Formula	Symmetry	Theory	Incompressibility [GPa]
Al2B6Ti	P6/mmm	r2SCAN	214